Calculations on Ba1 In1 Pd1 [No. 57] with r2SCAN yield an abs(CQ) for Pd of 159 MHz, a Pd NQR frequency ν_NQR (highest line) of 47.7 MHz, a zz component of the In electric-field-gradient tensor in its principal axis system of -6.75 ×10²¹ V/m², an EFG asymmetry parameter η at the In site of 0.78, an abs(CQ) for In of 126 MHz and an In NQR frequency ν_NQR (highest line) of 20.0 MHz.

Calculations on BaAuP [P213] with r2SCAN+rVV10 yield an electron effective mass m* of 0.52 m_e.

With r2SCAN, we obtain for Nb11 W1 [No. 71] a 4d orbital population per Nb atom (occupied states) of 4.2, a barycentre of the filled part of the Nb 4d band referenced to the Fermi energy of -1.69 eV, a 5d orbital population per W atom (occupied states) of 4.9 and a barycentre of the filled part of the W 5d band referenced to the Fermi energy of -1.92 eV.

With r2SCAN, we obtain for Cu2US4 [Imma] a net spin moment of 0.00 μ_B/atom.

With r2SCAN, we obtain for La2Ru4IrB4 [Fmmm] a mean imaginary dielectric constant ε₂ due to interband transitions at wavelengths of 800 to 2500 nm of 33.

With HSE06, we obtain for FeTeBr7 [P1] a computed smallest valence-to-conduction band separation at the same k-point of 2.78 eV and a bandgap calculated with spin–orbit coupling (SOC) of 2.62 eV.

With r2SCAN, we obtain for Al2 Cu4 Hf1 Zn1 [No. 166] an average QTAIM charge of Hf of 1.52 e, an average QTAIM charge of Cu of -1.09 e, an average QTAIM charge of Zn of 0.16 e and an average QTAIM charge of Al of 1.35 e.

Calculations on As1 Ba2 Ga1 N1 [No. 11] with r2SCAN+rVV10 yield a free-carrier plasma energy without interband screening of 2.33 eV, a minimum principal-axis bare plasma energy ħω_p,min of 1.15 eV, a first (lowest) plasmon energy of 11.10 eV, a solar absorptance of an opaque sample of 69 %, a luminous transmittance T_lum for a 10 nm thin film of 55 % and a hyperbolic spectral bandwidth Δ(ħω) of 0.35 eV.

With r2SCAN+rVV10, we obtain for Ba4Bi2N [I4/mmm] a barium 5d density of states at the Fermi energy per eV per barium atom of 0.12, a bismuth 6s density of states at the Fermi energy per eV per bismuth atom of 0.003, a bismuth 6p density of states at the Fermi energy per eV per bismuth atom of 0.96 and a nitrogen 2p density of states at the Fermi energy per eV per nitrogen atom of 0.52.

With r2SCAN, we obtain for Ge1 Pd3 Sn2 [No. 11] a hyperbolic spectral bandwidth Δ(ħω) of 0.00 eV and a mean imaginary dielectric constant ε₂ due to interband transitions at wavelengths of 800 to 2500 nm of 45.

Calculations on As1 Cu2 La1 N1 [No. 63] with r2SCAN yield an abs(CQ) for Cu of 26.4 MHz, a Cu NQR frequency ν_NQR (highest line) of 13.2 MHz, a zz component of the As electric-field-gradient tensor in its principal axis system of -9.56 ×10²¹ V/m², an EFG asymmetry parameter η at the As site of 0.60, an abs(CQ) for As of 71.9 MHz and an As NQR frequency ν_NQR (highest line) of 38.0 MHz.

With r2SCAN, we obtain for Ni1 Sr8 [No. 225] a first-neighbor distance r(Sr–Ni) of 2.96 angstrom and a shortest Sr–Sr distance of 4.18 angstrom.

Calculations on NbP2O7 (niobium pyrophosphate) [No. 29] with r2SCAN yield a site-resolved magnetic moment (Nb) of 0.48 μB.

With r2SCAN+rVV10, we obtain for Ac1 La2 S3 [No. 71] an enthalpy of formation of -2.41 eV atom⁻¹.

Calculations on La3SbO3 [C2/m] with r2SCAN yield an energy offset between the first and second valence bands of 0.00 eV.

With r2SCAN+rVV10 shifted to the HSE06 gap, we obtain for Mg1 O6 Te1 W1 [No. 146] a n⊥c (λ = 589 nm) of 2.16 and a refractive index along the c axis at 589 nm of 1.94.